Computed values

Sr2Ca2Mn3FeO12 (space group Pm)
functional: r2SCAN+U
volume: 10.8 Å³/atom

SrCa3Cu2O6 (space group Cm)
functional: DFT (r2SCAN)
elastic constant (C44): 48.4 GPa
elastic constant (C55): 56.6 GPa
elastic constant (C66): 97.1 GPa
elastic constant (C15): 25.7 GPa
elastic constant (C25): 17.3 GPa
elastic constant (C35): -6.9 GPa